Simulation summary

compound, symmetry, case, functional, remark, result, expt.
indium gallium aluminum phosphide InGaAlP3, P3m1, [1-100]–[0001] shear strain: +2.4%, DFT-PBE, -, hole mass (harmonic mean over directions) 0.243 m_e; energy relative to the unstrained cell 1.489 meV/atom; shear stress 0.884 GPa, -
cadmium bromide CdBr2, -, free-standing 2D crystal, GLLB-SC, doubtful, hole mass (harmonic mean over directions) 1.073 m_e, -
strontium bismuth tantalum oxide Sr2BiTaO6, Pmm2, 2 GPa, DFT-r2SCAN, doubtful, hole mass (harmonic mean over directions) 1.155 m_e, -
hafnium tin sulfide HfSn3S8, C2/m, +1% (100) biaxial strain, r2SCAN+D3(BJ), -, "hole mass (harmonic mean over directions) 0.715 m_e; energy relative to the unstrained cell 2.166 meV/atom; mean in-plane stress, positive in tension 1.560 GPa", -
barium strontium zirconium oxide BaSr2Zr3O9, P4/mmm, -, optB88-vdW, doubtful, hole mass (harmonic mean over directions) 1.296 m_e, -
As6SSe4Te4, -, "sheet, on the lattice of Sb6SSe4Te4", DFT-r2SCAN, "doubtful: a control may not isolate what it is meant to, or may not be quite as described", hole mass (harmonic mean over directions) 0.945 m_e, -
Mg3ScGaO6, R3m, -, DFT-PBEsol, -, hole mass (harmonic mean over directions) 1.211 m_e, -
marcasite-type RuP2, Pnnm, -, AM05, doubtful, hole mass (harmonic mean over directions) 0.254 m_e, -
ordered Ca0.5Sr0.5HfO3, P4/mmm, -, DFT-PBEsol, doubtful, hole mass (harmonic mean over directions) 1.221 m_e, -
ordered Hf0.75Zr0.25O2, C2/m, -1% (001) biaxial strain, DFT-PBE, -, "hole mass (harmonic mean over directions) 2.119 m_e; energy relative to the unstrained cell 2.403 meV/atom; mean in-plane stress, positive in tension -3.068 GPa", -
strontium scandium titanium oxide SrSc2TiO6, R32, -, DFT-r2SCAN, doubtful, hole mass (harmonic mean over directions) 1.654 m_e, -
lead titanium tin oxide Pb2TiSnO6, Pmm2, [010]–[001] shear strain: +1.8%, DFT-r2SCAN, doubtful, hole mass (harmonic mean over directions) 0.639 m_e, -
tin cadmium oxide SnCdO2, P4mm, at the lattice parameters of SnZnO2, mBJ, doubtful, hole mass (harmonic mean over directions) 1.306 m_e, -
cadmium manganese zinc sulfide CdMnZnS3, Imm2, -, DFT (LDA), not the ground state, hole mass (harmonic mean over directions) 0.363 m_e; largest spin moment on one atom 4.440 μB, -
ordered GeZr0.5Ti0.5O3, Pmm2, -, DFT-PBEsol, doubtful, hole mass (harmonic mean over directions) 0.632 m_e, -
ZnSiO3, R32, +4.5% uniaxial strain along [11-20], DFT (LDA), -, hole mass (harmonic mean over directions) 1.218 m_e, -
cesium gold oxide CsAu3O2, P-3m1, -, vdW-DF-cx, doubtful: it relaxed to a cell whose proportions differ from the given one's by over 8%, hole mass (harmonic mean over directions) 0.458 m_e, -
ordered KCl0.75Br0.25, Pmmm, -, DFT-PBE, -, hole mass (harmonic mean over directions) 0.958 m_e, -
AlB5N6, P-62m, +3% uniaxial strain parallel to [1-100], GFN1-xTB (tight binding), doubtful: the result may have an error that comes from the set-up or the analysis, hole mass (harmonic mean over directions) 4.389 m_e, -
scandium indium aluminum nitride Sc4InAlN6, Cm, [100]–[010] shear strain: +1.8%, DFT-PBEsol, -, hole mass (harmonic mean over directions) 0.694 m_e; energy relative to the unstrained cell 1.238 meV/atom; shear stress 2.008 GPa, -
ordered NaTa0.5Nb0.5O3, Pmm2, -, DFT-PBE, doubtful, hole mass (harmonic mean over directions) 1.659 m_e, -
aluminum nitride AlN, P63/mmc, +1.5% uniaxial strain parallel to [11-20], revTPSS, -, "hole mass (harmonic mean over directions) 0.634 m_e; energy relative to the unstrained cell 3.046 meV/atom; uniaxial stress, positive in tension 7.715 GPa", -
sodium platinum oxide Na2PtO2, Immm, +2.4% (001) biaxial strain, DFT (LDA), doubtful, hole mass (harmonic mean over directions) 2.328 m_e, -
ZnGeP2, I-42d, at the lattice parameters of CdGeP2, DFT-PBEsol, -, hole mass (harmonic mean over directions) 0.110 m_e, "unstrained ZnGeP2 (chalcopyrite, I-42d): hole mass = 0.5 m_e"
silver lead oxide Ag2PbO2, C2/c, "(001) biaxial strain, ε∥ = -4.5%, ε⊥ = 0", DFT-PBE, doubtful, hole mass (harmonic mean over directions) 1.003 m_e, -
Ga4NPAs2, I-4, +2% (001) biaxial strain, DFT-PBEsol, doubtful: the gap is so narrow that the bands may be inverted, hole mass (harmonic mean over directions) 0.077 m_e, -
SnGeO4, Pmmm, -, rSCAN, -, hole mass (harmonic mean over directions) 1.640 m_e, -
Ag2SnCl6, Fm-3m, on the lattice of K2SnCl6, DFT-PBEsol, doubtful, hole mass (harmonic mean over directions) 1.524 m_e, -
NaAuC2N2, R-3, +1% (0001) biaxial strain, r2SCAN+D4, doubtful, hole mass (harmonic mean over directions) 0.418 m_e, -
Mg2GeO4, P-3m1, -, DFT-PBEsol, -, hole mass (harmonic mean over directions) 5.385 m_e; shear modulus (Hill average) 62.74 GPa; Young's modulus (Hill average) 158.8 GPa; elastic constant C11 170.4 GPa; elastic constant C12 71.88 GPa, "Mg2GeO4 (spinel, Fd-3m): shear modulus = 110 GPa (single crystal, 298 K)"
magnesium cadmium zinc oxide MgCdZn4O6, Cm, -, DFT-PBE, -, hole mass (harmonic mean over directions) 0.498 m_e, -
MgZrTa2O8, Cm, -, DFT-PBE, doubtful, hole mass (harmonic mean over directions) 1.513 m_e, -